Within r²SCAN, F(i)-O(i) in 4H-SiC [P6_3mc, No. 186] (4H polytype, charge +1, Cs symmetry, atom: the defect's O, with 1 C and 2 Si as neighbours) is found to have a largest eigenvalue of the on-site force-constant matrix (all other atoms held fixed) of 50.4 eV/Å², an intermediate principal value of the onsite force-constant tensor Φ_ii (all other atoms clamped) of 21.6 eV/Å² and an on-site force constant along the softest direction (all other atoms fixed) of 6.11 eV/Å².

Ta(Hf)-H(i) in monoclinic HfO2 [P2_1/c, No. 14] (charge 0, C1 symmetry, atom: the defect's H, with 1 Ta, 2 O and 1 Hf as neighbours) was studied in r²SCAN, where its largest eigenvalue of the on-site force-constant matrix (all other atoms held fixed) equals 13.8 eV/Å², its intermediate principal value of the onsite force-constant tensor Φ_ii (all other atoms clamped) equals 5.86 eV/Å², its on-site force constant along the softest direction (all other atoms fixed) equals 3.54 eV/Å² and its harmonic ZPE(H) − ZPE(D) equals 75 meV.

Within r²SCAN, a vacancy of Si next to interstitial H in α-quartz SiO2 [P3221] (charge -1, C1 symmetry, atom: the defect's O, with 1 O and 1 Si as neighbours) (remark: may depend on the cell's size and k-points) is found to have a largest eigenvalue of the on-site force-constant matrix (all other atoms held fixed) of 32.8 eV/Å², an intermediate principal value of the onsite force-constant tensor Φ_ii (all other atoms clamped) of 13.4 eV/Å² and an on-site force constant along the softest direction (all other atoms fixed) of 2.51 eV/Å².

Within r²SCAN, N(Si)-H(i) in diamond cubic Si [Fd-3m, No. 227] (charge 0, C3v symmetry, atom: the defect's H, with 1 Si as neighbours) is found to have a largest eigenvalue of the on-site force-constant matrix (all other atoms held fixed) of 18.4 eV/Å², an intermediate principal value of the onsite force-constant tensor Φ_ii (all other atoms clamped) of 1.21 eV/Å², an on-site force constant along the softest direction (all other atoms fixed) of 1.21 eV/Å² and a harmonic ZPE(H) − ZPE(D) of 60 meV.

C(Al)-V(Al) in alpha-Al2O3 [R-3c, No. 167] (charge -2, C3 symmetry, atom: the defect's C, with 3 O as neighbours) was studied in r²SCAN, where its largest eigenvalue of the on-site force-constant matrix (all other atoms held fixed) equals 73.5 eV/Å², its intermediate principal value of the onsite force-constant tensor Φ_ii (all other atoms clamped) equals 73.1 eV/Å² and its on-site force constant along the softest direction (all other atoms fixed) equals 21.2 eV/Å².

C on Si's site in beta-Si3N4 [P63/m] (charge -2, C1 symmetry, atom: the defect's C, with 3 N and 1 Si as neighbours) was studied in r²SCAN (remark: the defect has a further local mode, which wasn't calculated), where its largest eigenvalue of the on-site force-constant matrix (all other atoms held fixed) equals 31.3 eV/Å², its intermediate principal value of the onsite force-constant tensor Φ_ii (all other atoms clamped) equals 23.2 eV/Å² and its on-site force constant along the softest direction (all other atoms fixed) equals 20.6 eV/Å².